Calculated properties

[ωB97M-V//ωB97X-D3(BJ)] reaction Mo(OAc)3(g) + e⁻ → Mo(OAc)2⁻(g) + OAc(g) (remark: not checked against measurements; a ground state's spin is unsure): thermochemical threshold at 0 K = 4.05 eV
[r2SCAN] substitutional Ir on the Ta site in amorphous Ni50Ta50, mean over sites (remark: not checked against measurements; a learned potential made the glass; only 2 sites gave a value): substitution energy relative to bulk Ir and bulk Ta = -1.16 eV
[transition-state theory on rev-vdW-DF2//r2SCAN+rVV10 (no better than guessing on published processes)] bare TiN(100) vs. a-SiO2, σ(OH) = 4.1 nm⁻², initial uptake of tricarbonyl(cycloheptatriene)molybdenum after the inhibitor (dimethylamino)trimethylsilane (100 Pa; a full layer wherever it stays), precursor at 10 Pa (remark: this method missed its lab check on sticking probabilities; first steps on ideal surfaces, not a film's selectivity; one patch of a glass that a learned potential made; the slab has a lower form; this approach missed its lab check on selectivity; uptake on SiO2 is rough; uptake on TiN(100) may be too high): decades of uptake selectivity, TiN(100) over SiO2, at 150 °C = 26.8
[r2SCAN+rVV10] Si(100) 2×1 with both atoms of every dimer bearing one H, and F in place of 0.8 H per nm², 1.18 nm² cell (remark: this method missed its lab check on level shifts): vacuum potential energy step change from the unmodified surface, relative to the deep-slab potential = 0.19 eV
[CCSD(T)//ωB97X-D3(BJ)] gas-phase ion-pair formation e⁻ + TiCl(NMe2) → Ti(NMe2)⁺ + Cl⁻ + e⁻ (remark: not checked against measurements): thermochemical threshold at 0 K = 7.63 eV
[transition-state theory on rev-vdW-DF2//r2SCAN+rVV10 (no better than guessing on published processes)] bare Ru(0001) versus methylated amorphous SiO2 (a model of SiOCH), with 2.8 Si-CH3 and 1.4 OH per nm², initial uptake of (1-ethyl-1,4-cyclohexadiene)(ethylbenzene)ruthenium after the inhibitor butanal (100 Pa; a layer with a one-molecule gap in each cell wherever it stays), precursor at 10 Pa (remark: this method missed its lab check on sticking probabilities; first steps on ideal surfaces, not a film's selectivity; one patch of a glass that a learned potential made; the limits are for a further step that takes 1 s or no time; the slab may have a lower form; this approach missed its lab check on selectivity; uptake on Ru(0001) is rough; uptake on SiOCH may be too low): lower bound on the uptake rate on Ru(0001) relative to that on SiOCH at 150 °C, as log10 = -3.2, lower bound on the uptake rate on Ru(0001) relative to that on SiOCH at 250 °C, as log10 = -2.1, lower bound on the uptake rate on Ru(0001) relative to that on SiOCH at 350 °C, as log10 = -1.4, upper bound for the uptake rate on Ru(0001) relative to that on SiOCH, as log10, at 150 °C = -0.7, upper bound for the uptake rate on Ru(0001) relative to that on SiOCH, as log10, at 250 °C = 2.5, upper bound for the uptake rate on Ru(0001) relative to that on SiOCH, as log10, at 350 °C = 3.9
[PBE0-D3(BJ)//ωB97X-D3(BJ)] the gas-phase dissociative ionization e⁻ + SiF3(OSiH3) → SiF3⁺ + SiH3O + 2 e⁻ (remark: not checked against measurements): thermochemical threshold at 0 K = 15.14 eV
[ωB97X-D3(BJ)] gaseous [(MgBr2)2]⁺, doublet, cation of: magnesium dibromide dimer: E_ZPE = 0.153 eV, harmonic frequency of the softest vibrational mode = 46 cm^-1, maximum harmonic wavenumber ν̃_max = 392 cm^-1
[r2SCAN] F on O's site in amorphous In-Zn oxide (In:Zn = 1:2), charge +1, as a fluoride ion, with F bonded to Zn at 2.15 Å, In at 2.18 Å, In at 2.21 Å (remark: a learned potential made the glass): largest harmonic vibrational wavenumber with only the defect atoms free to move = 377 cm^-1, net charge on that F (Bader partitioning) = -0.80 e
[PBEsol + transition-state theory with r2SCAN vibrations] AlHf (Cmcm), 0.2 at.% excess Al (remark: the same calculation in r2SCAN missed its lab check on diffusion in compounds; a lower path may exist): E_a of Al net-transport diffusivity (not tracer) at 300 °C, ∥ c = 3.69 eV, base-10 logarithm of the net-transport diffusion coefficient of aluminum along [001], as distinct from its tracer value, in cm²/s at 100 °C = -49.3, base-10 logarithm of the net-transport diffusion coefficient of aluminum along [001], as distinct from its tracer value, in cm²/s at 300 °C = -31.9, base-10 logarithm of the net-transport diffusion coefficient of aluminum along [001], as distinct from its tracer value, in cm²/s at 400 °C = -27.1
[r2SCAN ΔSCF on HSE06 geometries] amorphous InGaZnO4 capped with amorphous SiO2, Si atom (bonded to 4 O at 1.58 to 1.76 Å; 3.0 Å from the defect's centre; 5.4 Å into the amorphous SiO2 from the interface) at an O vacancy (charge +2; 3.0 Å into the amorphous SiO2 from the interface) in a stack (remark: atoms' shifts narrowly missed their lab check; one small model of the interface; includes a wider rearrangement of the stack; atoms move off their sites; the frozen core made Si's shifts 12% too large in test molecules; not converged with the cell's size): ΔE_B(Si 2p) referenced to the average line position inside the a-SiO2 layer without the defect = 1.90 eV
[LAK on r2SCAN geometries] SnO2 (P42/mnm) with Si on 6.25% of the Sn sites (1.7×10²¹ cm⁻³), periodic array of neutral dopants, at the undoped r2SCAN lattice, no spin-orbit coupling (remark: not checked against measurements): VBM energy of the doped crystal relative to the pristine VBM, after alignment at the host cores = 0.201 eV, unfolded spectral weight of the valence band maximum = 87 %, silicon character of the valence band edge = 0.0 %, ΔE_CBM (doped minus undoped, host cores aligned) = -0.084 eV, conduction-band-edge spectral weight after doping = 99 %, percentage contribution of silicon to the conduction band minimum (CBM) = 2.2 %
[rev-vdW-DF2] MoF* + H* -> Mo* + HF* on molybdenum(111) (remark: the saddle is only one stage's, and another may be higher; DFT didn't follow the whole path): TS Mo···F distance (bond cleavage) = 2.94 Å, F···H distance in the TS geometry (bond making) = 0.98 Å, absolute value of the transition-state imaginary frequency, frozen slab = 54 cm^-1, net adsorbate charge at the transition state from Bader analysis = -0.26 e, ZPE correction to E_a,fwd = 0.04 eV
[PBE0-D3(BJ)] the gas-phase reaction SeH(NHtBu) → Se + tBuNH2 (remark: not checked against measurements; the products need a change of spin): one-step enthalpy of the transition state relative to the reactants at 298 K = 137.0 kJ/mol, entropy of activation at 298 K and 1 bar (one step) = -1 J/(mol K)
[r2SCAN ΔSCF on r2SCAN+rVV10 geometries] TiN(111), with a full layer of NH in the places of the next N, C atom (in C3H9Si; bonded to 3 H and Si; one of 3 alike) of the adsorbed product of the step N-H* + SiMe3(NMe2) → N-SiMe3* + HNMe2, coverage 1.08 per nm² (remark: not checked against measurements; an idealized termination; the product may have lower forms; the hole is probably overscreened in this small cell): C 1s core-electron binding energy shift (ΔCEBE) from C with 3 H and one Si as bonded neighbours in an isolated DMATMS molecule, adsorbate-free work function added = -2.21 eV, final-state component of the C 1s CLS vs C bonded to 3 H and Si in Me3SiNMe2(g), with the adsorbate-free surface work function Φ added = -1.63 eV
[r2SCAN+rVV10] glassy AlF3, reaction Al(Me2amd)3* → Al vacancy + Al(Me2amd)3(g) (Me2amd = N,N'-dimethylacetamidinate) at a top Al atom (originally bonded to 5 F), 1.39 nm² cell (remark: not checked against measurements; a state may be metastable; one site of one small amorphous model): desorption energy (E_des) of the etch product = 3.79 eV
[r2SCAN+rVV10] Al0.67Sc0.33N (wurtzite), Y content 16.7% of cation sites, (0001) film at +3% biaxial strain, one quasi-random Al24Sc16Y8N48 cell: effective coordination number of Al = 3.9, average bond length of Al = 1.942 Å, effective coordination number of Sc = 4.3, average bond length of Sc = 2.140 Å, effective coordination number of Y = 4.5, average bond length of Y = 2.273 Å
[r2SCAN+rVV10//rev-vdW-DF2] adlayer of PtCp on Pt(111), 1.29 nm² cell (remark: not checked against measurements): adsorbate formation energy averaged over the layer, 0.8 nm⁻², with chemical potentials set by Pt(s), CH4(g) and H2(g) = 5.57 eV, adsorbate formation energy averaged over the layer, 3.1 nm⁻², with chemical potentials set by Pt(s), CH4(g) and H2(g) = 5.48 eV, adsorbate formation energy averaged over the layer, 5.4 nm⁻², with chemical potentials set by Pt(s), CH4(g) and H2(g) = 6.64 eV
[HSE06] tetragonal HfO2, N on the O site (N_O) (remark: a further charge may be stable; not checked against measurements): maximum stable charge state = 5 e, lowest stable charge state = -1 e
[ωB97M-V/C-PCM//B3LYP-D4 with no outer waters] the aqueous equilibrium [Cu(H2O)4]⁺ + C2F3O2⁻ ⇌ [Cu(C2F3O2)(H2O)3] + H2O, ligand, in any protonation state: trifluoroacetate (remark: the same calculation in ωB97M-V/SMD missed its lab check): base-10 logarithm of the binding constant K at 25 °C = 2.7
[r2SCAN] 3C-SiC (F-43m), Li on the C site (Li_C) (remark: the spin is unsure): number of unpaired electrons in the +3 charge state = 0.0, number of unpaired electrons in the +2 charge state = 1, μ_Li in the PAW sphere at defect charge state q = +2 = 0.01 μB
[ωB97M-V/SMD//B3LYP-D4] second transition state in the aqueous cleavage of the Al-O bond of Al(OH)2(H2O)-OSi(OH)3 (a cluster model of a silicate of Al) by NH3, 3 further explicit waters, etchant at 1 mol/L, a path on which the metal first binds the new group; at this point: 2 H transfers: bond order (Wiberg) of the Al–O linkage to the departing fragment = 0.38, q_IAO(central Al) = 1.46 e, net atomic charge of the leaving O from IAO population analysis = -0.98 e
[rev-vdW-DF2] O2 on CH2CHCH2/Rh(111) at a precoverage of 3.0 CH2CHCH2/nm², 1.01 nm² cell: net QTAIM charge on the adsorbate = -0.85 e, adsorption-induced work function shift Δφ = 0.27 eV, maximum harmonic vibrational wavenumber of the adsorbate = 620 cm^-1
[r2SCAN + T-matrix and Boltzmann transport] BN (F-43m), Cu on B's site, charge -2, no free-carrier scattering, 1e20 defects/cm³, 300 K, relaxation-time approximation (remark: this method missed its lab check on dopants that give free carriers; the defect's scattering is probably a little low): frequency below which phonons contribute 50% of κ_L = 10 THz, MFP at the 50% point of the phonon thermal conductivity accumulation function = 110 nm
[PBE0-D3(BJ)//ωB97X-D3(BJ)] BCl(NH3)(g) dissociating to BCl(g) and NH3(g) (remark: not checked against measurements): bond cleavage energy at 0 K = 0.38 eV
[PBE0-D3(BJ)//ωB97X-D3(BJ)] gas-phase reaction e + PdO → Pd⁺ + O + 2e (remark: not checked against measurements; includes a large, rough spin-orbit shift): thermochemical threshold at 0 K = 10.68 eV
[r2SCAN on r2SCAN+rVV10 geometries] hydroxylated α-Al2O3(0001), with 15.3 bridging OH per nm², surface O atom (bonded to H and 2 Al, and to Ti of the adsorbate; donating 2 H bonds to O; level with the adsorbate-free surface's top heavy atom; O-Al 1.86 to 2.02 Å, O-adsorbate Ti 2.20 Å) beside the adsorbed product of the step O-H* + TiCl4 → O-TiCl3* + HCl, coverage 0.73 per nm² (remark: the product may have lower forms): O Bader charge (ground state) = -1.48 e, atoms-in-molecules (AIM) charge on O with the core vacancy present and its charge counted = -0.92 e
[HSE06 + transition-state theory with r2SCAN prefactors] substitutional hydrogen on an oxygen site, H_O, in amorphous indium gallium zinc oxide (In:Ga:Zn = 1:3:6), mean over sites (remark: a learned potential made the glass; not checked against measurements): log10 rate constant (s⁻¹) at 100 °C for M–H → M′–H transfer over the lowest barrier, q = +1 = -7.0, log10 rate constant (s⁻¹) at 250 °C for M–H → M′–H transfer over the lowest barrier, q = +1 = -1.3, log10 rate constant (s⁻¹) at 400 °C for M–H → M′–H transfer over the lowest barrier, q = +1 = 1.9
[r2SCAN-D4/SMD//B3LYP-D4] the aqueous cleavage of the Si-N bond of Si(NHSiH3)2F-NHSiH3 (a cluster model of silicon nitride) by H2PO4⁻, 3 further explicit waters, etchant at 1 mol/L, associative path (remark: this method missed its lab check; the change with temperature is unreliable; ωB97M-V's Si-N barriers are far below those from measured etch rates): log10 of the Eyring rate constant per bond (s⁻¹) at 80 °C and 1 M etchant = 6.0, log10 of the Eyring rate constant per bond (s⁻¹) at 160 °C and 1 M etchant = 5.3
[binary-encounter-Bethe (BEB) theory on Hartree-Fock orbitals with an ωB97M-V threshold] gaseous InMe2(SiMe3), name: dimethyl(trimethylsilyl)indium (remark: not checked against measurements): maximum total electron-impact ionization cross section = 22.5 Å², peak position of the electron-impact ionization cross section = 71 eV
[r2SCAN on HSE06 geometries] β-Si3N4 (P63/m), B on Si's site next to C on N's site, charge -1, spin 1/2, on the N site with 3 Si at a mean 1.73 Å, about Cs symmetry, nucleus: N with 3 Si at 1.73 to 1.75 Å, 2.95 Å from the atom with the most spin, mean of 2 alike: ¹⁴N quadrupole coupling constant e²qQ/h = -2.25 MHz, integrated spin magnetization in the atom's Voronoi volume = 0.012 electrons
[scalar-relativistic MP2] isolated neutral Na–As atom pair, lowest electronic state found, relative to the separate atoms (remark: not checked against measurements): E_int at R = 1.1 Å = 38.27 eV, E_int at R = 1.2 Å = 25.91 eV, E_int at R = 1.3 Å = 18.08 eV, E_int at R = 1.4 Å = 12.93 eV, E_int at R = 1.5 Å = 9.404 eV, E_int at R = 1.6 Å = 6.936 eV